PBEsol gives AlN in P63mc (wurtzite structure, in tension along [10-11], other stresses relaxed) (remark: the same calculation in r2SCAN missed its lab check) an ideal strength in tension (first peak of the true stress vs. strain curve) of 43.6 GPa.

HSE06-D3(BJ)//r2SCAN+rVV10 gives the reaction Zn* + F* + Ga(NMe2)3(g) → Zn(NMe2)* + GaF(NMe2)2(g) at a top Zn atom (originally bonded to 5 F) on (110) ZnF2 (surface area of 1.65 nm² per cell) (remark: not checked against measurements) a ligand uptake energy (negative = exothermic) of 0.44 eV.

r2SCAN+rVV10 gives one Al atom on free-standing monolayer h-BN with a 21.8° tilt boundary of pentagons and heptagons, with N-N bonds (at the transition state for passing through) (remark: the highest hop lies on one face, not in the crossing) a z (mid-plane of the sheet = 0) of 2.29 Å, an atoms-in-molecules (AIM) charge on Al of 0.48 e, a Hirshfeld spin population of Al, N↑ − N↓ of 0.42 Bohr magnetons, a net spin magnetization of 1 Bohr magnetons, a shortest Al-N distance of 2.10 Å and an E_def(sheet) of 0.72 eV.

r2SCAN ΔSCF on r2SCAN+rVV10 geometries gives an O atom (bonded to C, and to Hf of the surface; O-C 1.27 Å, O-surface Hf 2.20 Å) of intact adsorbed CoCp(CO)2 on hydroxylated monoclinic HfO2(-111), with 2.3 terminal OH and 2.3 bridging OH per nm² (coverage 0.76 per nm²) (remark: not checked against measurements; a bond of the surface opens) a core-level O 1s binding-energy shift (relative to O bonded to C in gaseous CoCp(CO)2) of -2.54 eV, an initial-state part of the O 1s shift (relative to O bonded to C in gaseous CoCp(CO)2) of -1.18 eV and a final-state (screening) part of the O 1s shift (relative to O bonded to C in gaseous CoCp(CO)2) of -1.36 eV.